First-principles data

1. cubic Sc3SnN in #221: DFT-r2SCAN average QTAIM charge of Sc 1.46 e, average QTAIM charge of Sn -2.29 e, average QTAIM charge of N -2.08 e